DFT results

When a surface O atom (bonded to H and Si, and to In of the adsorbate; 0.1 Å above the adsorbate-free surface's top heavy atom) beside intact adsorbed InMe2(OiPr) on (101) surface of α-cristobalite SiO2 with a single-silanol density of 4.9 nm⁻² (adsorbed at an areal density of 0.61/nm²) is calculated with PBEsol ΔSCF on r2SCAN+rVV10 geometries (remark: its lab check passed, but had no case like this; at best metastable, as a reacted form is lower), the O 1s core ionization energy (relative to the vacuum level of the surface with no adsorbate, calibrated using one experimental peak) is 539.15 eV and the binding energy offset of the oxygen 1s photoemission peak from the substrate's own peak is 1.21 eV.
When a surface O atom (bonded to 2 Hf, and to Ta of the adsorbate; 0.1 Å below the adsorbate-free surface's top heavy atom) beside the adsorbed product of the step O-H* + Ta(NMe2)5 → O-Ta(NMe2)4* + HNMe2 on hydroxylated monoclinic HfO2(001) surface (7.6 bridging OH/nm²) (adsorbed at an areal density of 0.95/nm²) is calculated with HSE06 ΔSCF on r2SCAN+rVV10 geometries (remark: its lab check passed, but had no case like this; the product may have lower forms), the O 1s core ionization energy (relative to the vacuum level of the surface with no adsorbate, calibrated using one experimental peak) is 534.80 eV and the binding energy offset of the oxygen 1s photoemission peak from the substrate's own peak is -0.51 eV.
We ran PBEsol ΔSCF on r2SCAN+rVV10 geometries on a surface O atom (bonded to H and 2 Zn; 0.2 Å above the adsorbate-free surface's top heavy atom) beside intact adsorbed SiMe2(NMe2)2 on hydroxylated wurtzite ZnO(0001) surface with 5.6 OH per nm² in bridge sites (adsorbed at an areal density of 0.92/nm²) (remark: its lab check passed, but had no case like this; the slab has an unscreened polarization field; the slab's own field lowers the top's lines by roughly 0.2 eV against the substrate's; a bond of the surface opens) and found that its O 1s core ionization energy (relative to the vacuum level of the surface with no adsorbate, calibrated using one experimental peak) is 533.97 eV and its binding energy offset of the oxygen 1s photoemission peak from the substrate's own peak is 0.44 eV.